{"formula": "orthorhombic Al6Cu5Ni(010) surface", "sg": "Cmmm, no. 65", "case": "18.5 Å thick film", "xc": "HSE12s", "remark": "doubtful: the k-mesh, or the interpolation on it, may be too coarse", "work function [eV]": 4.64}
{"formula": "tetragonal GaNb4Ge(101) surface", "sg": "P4/mcc, no. 124", "case": "4.0 Å thick film", "xc": "r2SCAN meta-GGA", "surface energy [J/m2]": 2.04}
{"formula": "cubic InTa3", "sg": "Pm-3n, no. 223", "case": "Mg incorporated on the In sublattice (Mg_In), 1 out of 8", "xc": "r²SCAN+SOC", "substitution energy [eV]": 1.04}
{"formula": "monoclinic Mo2WTaS8", "sg": "Pm, no. 6", "case": "neutral Mo antisite on the S site (Mo_S) (site 5 of 8), supercell size: 24 atoms", "xc": "r²SCAN+SOC", "density of states within about 0.4 eV of the Fermi level [states/eV per atom]": 0.254}